{"formula": "GaB3N2As2", "sg": "No. 25", "xc": "rVV10", "density ρ [g/cm³]": 3.954, "average nearest-neighbour interatomic distance [angstrom]": 1.644, "unit cell dimension a [angstrom]": 3.177, "cell length b [angstrom]": 6.695, "unit-cell parameter c [angstrom]": 5.528, "mean first-shell distance at the As site [angstrom]": 1.984}